hexagonal Zr₂PbP [P6₃/mmc] (biaxially strained by -1% in the (101̄0) plane) was studied in DFT-PBEsol, where its atomic volume equals 21.1 Å3/atom.

Within DFT (r2SCAN), tetragonal Ba₂HfGeO₆ [P4/mmm] is found to have an atomic volume of 13.1 Å3/atom.

Within DFT (r2SCAN), cubic PtCu [Pm3̄m] is found to have an atomic volume of 13.4 Å3/atom.

Within DFT-PBEsol, TaNbW6 [Cmmm] (remark: doubtful: it relaxed to a cell whose proportions differ from the given one's by over 8%) is found to have an atomic volume of 16.1 Å3/atom.

tetragonal Fe₄Al₃Ge [P4/mmm] was studied in hybrid DFT (HSE06), where its atomic volume equals 11.6 Å3/atom.

Within rVV10, triclinic C₁₈H₄F₄N₄O₄ [P1̄] is found to have an atomic volume of 10.9 Å3/atom.

Within PBEsol+D3(BJ), CsZnP [P-6m2] (-2.4% uniaxial strain along [1-100]) is found to have an atomic volume of 25.8 Å3/atom.

Within DFT (r2SCAN), tetragonal NdPd₂Pb₂ [I4/mmm] (remark: not the ground state) is found to have an atomic volume of 25.0 Å3/atom.

Within SevenNet-0 (machine-learned potential), Ca2CdZnSe4 [Amm2] is found to have an atomic volume of 31.0 Å3/atom.

tetragonal Co₃Pd₂Si₅ [P4/mmm] was studied in r²SCAN+rVV10, where its atomic volume equals 11.7 Å3/atom.

rhombohedral ordered NaMg₀.₅Hg₀.₅F₃ [R3] was studied in DFT (r2SCAN), where its atomic volume equals 13.4 Å3/atom.

SbAsSe4 [P-1] was studied in HSE06+D3, where its atomic volume equals 29.0 Å3/atom.

Within DFT-PBEsol, tetragonal BaPt₃B [P4mm] is found to have an atomic volume of 17.0 Å3/atom.

trigonal SrMgAg₂In₂ [P3̄m1] (biaxially strained by +0.5% in the (0001) plane) was studied in HSE12s, where its atomic volume equals 25.6 Å3/atom.

tetragonal InBiNb₂O₈ [I4̄] was studied in DFT-PBEsol, where its atomic volume equals 12.3 Å3/atom.

Within DFT-PBEsol, monoclinic NbW₄Mo₂ [Cm] (biaxially strained by -1.5% in the (001) plane) is found to have an atomic volume of 15.6 Å3/atom.